First-principles data

We ran PBEsol on ordered NbAs₀.₅P₀.₅ (Imm2, no. 44) ((001) plane strained biaxially by +0.8%) and found that its lattice constant a is 3.382 Å, its lattice constant b is 3.429 Å, its lattice constant c is 11.36 Å, its density is 7.356 g/cm³, its mean distance to the nearest neighbour is 2.549 Å and its shortest distance from As to its first shell of neighbours is 2.598 Å.

When Mn3Te4 (R-3m) is calculated with PBE, the net magnetic moment is 0.65 μB per atom.

When Ge5Si7 (P3m1) is calculated with PET-OMAD-S (machine-learned potential), the volume is 21.0 Å³ per atom.

We ran revPBE on a sheet of CoTe2 and found that its density of states within about 0.2 eV of the Fermi level is 0.675 states/eV per atom.

When Li₂TiWO₆ (lithium titanium tungsten oxide) (Pmm2, no. 25) is calculated with CHGNet 0.3.0 (machine-learned potential), the volume is 12.1 Å³ per atom.

We ran PBEsol on ordered CdS₀.₅Se₀.₅ (P3m1, no. 156) (P3m1 ordered phase, 17% dissimilar pairs) and found that its formation energy is -0.60 eV per atom.

We ran PET-OMAD-S (machine-learned potential) on TiO2 (P3221) (remark: without LO-TO splitting) and found that its highest zone-center phonon frequency is 967 cm⁻¹. In experiments on TiO2 (rutile, P42/mnm), the highest zone-centre phonon is 826 cm⁻¹ (Raman-active B2g mode).

When ordered AlP₀.₂₅Sb₀.₇₅ (Pmm2, no. 25) ((001) plane strained biaxially by +1%) is calculated with PBEsol, the energy relative to the unstrained cell is 1.411 meV/atom and the mean in-plane stress, positive in tension is 0.855 GPa.

When SO2 (P43212) is calculated with PET-OMAD-S (machine-learned potential), the elastic constant C44 is 3.77 GPa.

When TiN (titanium nitride) ((001) plane strained biaxially by +1.5%) is calculated with GFN1-xTB (tight binding) (remark: without LO-TO splitting), the highest zone-center phonon frequency is 320 cm⁻¹.

When Lu2AuAlSe5 (P3m1) is calculated with PBEsol, the density of states within about 0.2 eV of the Fermi level is 0.155 states/eV per atom.

When wurtzite MgO (P6₃mc, no. 186) is calculated with PBE, the hole mass (harmonic mean over directions) is 1.016 m_e.